Simulation summary

crystal  symmetry  theory  mean atomic volume [Å³ per atom]
ScNi4Al  F-43m, #216  r²SCAN  12.6